compound, symmetry, theory, remark, formation energy [eV per atom]
AgAuTe, #12, GGA-PBEsol, -, 0.0
Sb2SSe2, #166, r²SCAN+D3(BJ), -, -0.3
MgLaAu4Zn2, R-3m, GGA-PBEsol, -, -0.5
Sr2PdTeO6, #12, HSE, -, -1.8
Fe2NiZnN, #123, SevenNet-0 (machine-learned potential), -, -0.1
Hf3Zr4TiN8, P3m1, r²SCAN+SOC, -, -1.9
B4PAs2Sb, #8, GGA-PBEsol, -, 0.0
MgZr3Ir2NiAl2, Amm2, GGA-PBEsol, -, -0.7
CuSbSF2, Cmcm, vdW-DF-cx, doubtful: it relaxed to a cell whose proportions differ from the given one's by over 8%, -1.3
HfSc5Au8, #65, PET-OMAD-S (machine-learned potential), -, -0.7
lead(IV) sulfide (PbS2), #58, MACE-MPA-0 (machine-learned potential), -, -0.3
Cs6P2Se5S, #8, PBEsol+D3(BJ), doubtful: it includes the strain energy of another functional's geometry, -0.9
Fe2GeSi, #123, GGA-PBEsol, -, -0.3
CaBe2P2, P-3m1, HSE, -, -0.8
CsBeBr3, #36, TM, doubtful: it includes the strain energy of another functional's geometry, -1.6
CsK4H5, #12, r²SCAN+SOC, -, -0.3